α-aluminum oxide, W in an interstitial position, charge 0, atom: Al with 6 O at 1.82 to 2.21 Å and 1 W at 2.24 Å, 2.2 Å from the defect; PBEsol ΔSCF on r2SCAN geometries (remark: such values missed their lab check, which had only other elements); Al 2p core-level binding energy shift from the defect-free crystal -1.09 eV